| Formula | Space group | System | Functional | Remark | Defect formation energy [eV] |
|---|---|---|---|---|---|
| MnCr₂Ti | F-43m, no. 216 | neutral Cr on the Ti site (Cr_Ti), 32 atoms per supercell, pure elements as reference | AM05 | doubtful: it includes the strain energy of another functional's geometry | 0.28 |
| GaIn₇P₃As₅ | P1, no. 1 | neutral vacant P site (Va_P) (site 1 of 3), 32 atoms per supercell, pure elements as reference | HSE06 | doubtful: it includes the strain energy of another functional's geometry | 2.89 |
| ordered PtS₁.₅Se₀.₅ | Pm, no. 6 | neutral vacant S site (Va_S) (site 2 of 3), 24 atoms per supercell, pure elements as reference | r²SCAN+D3(BJ) | - | 2.19 |
| Co3BSn | Pm-3m | neutral B vacancy, 35-atom cell, from the pure elements | r2SCAN | doubtful: the cells may be in different spin or electronic states, so their differences needn't come from the stated change | -1.17 |